1. V4AuCuC2 (P-6m2), neutral missing vanadium atom (site 2 of 2), 32-atom cell, from the pure elements: r2SCAN+SOC defect formation energy 3.71 eV
2. GeGa4Se7 (Pc), neutral missing Ge atom, 48-atom cell, from the pure elements: DFT (LDA) (remark: doubtful: it includes the strain energy of another functional's geometry) defect formation energy 2.04 eV